Crystal  Symmetry  System  Theory  Remark  Result
SrNaIn<sub>2</sub>  Fm-3m  -  WC  -  density of states within about 0.2 eV of the Fermi energy 0.528 states/eV per atom; ⟨v<sub>F</sub>⟩ 8.028 10⁵ m/s
CuSnO<sub>2</sub>  P4mm  -  PBE+D3(BJ)  doubtful  density of states within about 0.2 eV of the Fermi energy 0.382 states/eV per atom
TiMoN<sub>2</sub>  P3m1  -  RPBE+SOC  -  density of states within about 0.2 eV of the Fermi energy 0.440 states/eV per atom; ⟨v<sub>F</sub>⟩ 2.363 10⁵ m/s
TaNbN2  Pmm2  -  SCAN  -  density of states within about 0.2 eV of the Fermi energy 0.044 states/eV per atom
ZnPbSi  P6<sub>3</sub>/mmc  -  DFT (PBEsol)  doubtful  density of states within about 0.2 eV of the Fermi energy 0.463 states/eV per atom
CdHgBiF  P-6m2  -  revTPSS  -  density of states within about 0.2 eV of the Fermi energy 0.218 states/eV per atom; ⟨v<sub>F</sub>⟩ 6.039 10⁵ m/s
NiCu<sub>2</sub>Al  P2/m  (010)-plane biaxial strain: +3.6%, cell clamped out of plane  DFT-LDA  -  density of states within about 0.2 eV of the Fermi energy 0.443 states/eV per atom; ⟨v<sub>F</sub>⟩ 5.365 10⁵ m/s; strain energy E<sub>s</sub> 33.74 meV per atom; average in-plane stress (tensile positive) 12.12 GPa
Al3RhN  Pm-3m  on the lattice of Fe3RhN  DFT (PBE)  -  density of states within about 0.2 eV of the Fermi energy 0.268 states/eV per atom; shear modulus (VRH average) 63.01 GPa; E<sub>VRH</sub> 172.8 GPa; C11 272.7 GPa; C12 200.5 GPa; C44 91.44 GPa
WReS<sub>2</sub>Te<sub>2</sub>  P-6m2  using the TiReS<sub>2</sub>Te<sub>2</sub> cell parameters  DFT-LDA  -  density of states within about 0.2 eV of the Fermi energy 0.587 states/eV per atom
NbB<sub>2</sub>  P6/mmm  using the ZrB<sub>2</sub> cell parameters  DFT (PBEsol)  -  density of states within about 0.2 eV of the Fermi energy 0.415 states/eV per atom; ⟨v<sub>F</sub>⟩ 7.271 10⁵ m/s
Au<sub>3</sub>Cu<sub>3</sub>Sn<sub>2</sub>  Pmm2  -  PBE+D3  -  density of states within about 0.2 eV of the Fermi energy 0.262 states/eV per atom
Ag<sub>2</sub>As<sub>2</sub>S<sub>3</sub>Te<sub>3</sub>  Cm  -  DFT (PBEsol)  -  density of states within about 0.2 eV of the Fermi energy 0.355 states/eV per atom
PbSiGe<sub>2</sub>  P3m1  using the SnSiGe<sub>2</sub> cell parameters  DFT (PBE)  -  density of states within about 0.2 eV of the Fermi energy 0.139 states/eV per atom
PtPdNi<sub>2</sub>Ge<sub>4</sub>  Pm  under biaxial strain of -2% in the (001) plane  WC  doubtful: the average over energy may be far from the value at the Fermi level itself, and can even change the other way  density of states within about 0.2 eV of the Fermi energy 0.332 states/eV per atom
Mn<sub>5</sub>Pt<sub>2</sub>Pd<sub>3</sub>  P2/m  under biaxial strain of +2.4% in the (010) plane  DFT (PBE)  -  density of states within about 0.2 eV of the Fermi energy 0.435 states/eV per atom; spin polarization around the Fermi energy -32.32 %; largest atomic spin magnetic moment 3.960 μ_B; strain energy E<sub>s</sub> 12.03 meV per atom; average in-plane stress (tensile positive) 5.312 GPa
AuMnC<sub>2</sub>O<sub>6</sub>  R-3  under 10 GPa pressure  PW91  -  density of states within about 0.2 eV of the Fermi energy 0.342 states/eV per atom; spin polarization around the Fermi energy 99.89 %; largest atomic spin magnetic moment 3.910 μ_B